DFT results

crystal & symmetry & functional & calculated direct band gap [eV] \\
\hline
Pb4Hf3O10 & I4/mmm & MGGAC & 2.536 \\